Computed values

Task: estimate the scalar-relativistic LDA result for a pair of neutral Ne and Bi atoms in vacuum (lowest electronic state found, relative to the separate atoms) (remark: not checked against measurements; lacks spin-orbit coupling, which matters here).
Answer: pair interaction energy at an interatomic distance of 0.9 Å 170.1 eV, pair interaction energy at an interatomic distance of 1 Å 108.9 eV, pair interaction energy at an interatomic distance of 1.1 Å 69.22 eV, pair interaction energy at an interatomic distance of 1.2 Å 44.20 eV, pair interaction energy at an interatomic distance of 1.3 Å 28.47 eV and pair interaction energy at an interatomic distance of 1.4 Å 18.54 eV

Q: What does PW6B95-D3(BJ)//ωB97X-D3(BJ) give for the gas-phase protolysis SiH3N(CH3)2 + CH3OH → SiH2(N(CH3)2)(OCH3) + H2?
A: The enthalpy change from reactants to products at 298 K is -103.0 kJ/mol.

Q: What does DFT-PBEsol give for calcium- and titanium-codoped wurtzite AlN, with 25% and 25% of cation sites occupied, respectively (stress-free, one quasi-random Al24Ca12Ti12N48 cell) (remark: not checked against measurements)?
A: The lattice constant a is 3.337 Å and the c lattice parameter is 5.098 Å.

Q: What does r2SCAN+rVV10 give for the etch step *RhF3 + *F → RhF4(g) (the Rh is an adatom, and takes F from the terrace) on Rh(111) with 9.1×10¹⁴ F/cm² on its terrace (0.99 nm² cell) (remark: not checked against measurements; its electronic state is in doubt; r2SCAN+rVV10's magnetism here may be an artefact; the open-shell product is less sure)?
A: The overall reaction energy to the desorbed products is 2.10 eV, the desorption energy of the product molecule is 2.89 eV and the desorption energy of the gas-phase product from its most stable adsorbed configuration found is 2.94 eV.

Task: estimate the optB88-vdW//rev-vdW-DF2 result for BH3(a) → BH2(a) + H(a) on the Mo(110) surface with a preadsorbed oxygen density of 8.0 atoms/nm² (1.12 nm² cell) (remark: the same calculation in rev-vdW-DF2 missed its lab check on clean surfaces' barriers; the layer rearranges into a higher form than its reference, and a lower one may exist).
Answer: forward activation barrier from the adsorbed reactant 0.29 eV

Q: What does rev-vdW-DF2 give for an adlayer of cymene on Ru(0001) (1.59 nm² cell, cymene: p-cymene) (remark: a forced packing, past saturation)?
A: The φ (coverage 2.5 nm⁻²) is 3.06 eV and the Bader net charge per adsorbed species (mean) at 2.5/nm² is -0.56 e.

Task: estimate the r2SCAN+rVV10 result for a single Pd adatom on freestanding graphene with a four-atom hole (one C and its three neighbours) passivated by one H per rim atom (6 rim atoms) (remark: not checked against measurements; leaving the opening costs more).
Answer: penetration barrier through the sheet from the landing site 0.48 eV

Q: What does hybrid DFT (HSE06) give for self-trapped holes (a peroxide at charge +2) in amorphous In-Ga-Zn oxide (In:Ga:Zn = 1:3:6) (on atoms within a few Å of an O site at the top of the valence band, originally bonded to Zn at 1.83 Å, Zn at 1.84 Å, Zn at 1.89 Å) (remark: a learned potential made the glass; not checked against measurements, and a related check on crystals missed; one site in one model)?
A: The charge-state transition level (2+/0) under the CBM is 2.26 eV and the charge-state transition level (2+/0) referenced to the VBM is 0.47 eV.